Computed values

Compound & Case & Method & Remark & WF [eV] \\
\hline
ordered Zr$_{0.5}$Ti$_{0.5}$Br & 2D sheet, bilayer, 0° twist, Br atop Br & DFT (LDA) & doubtful & 4.41 \\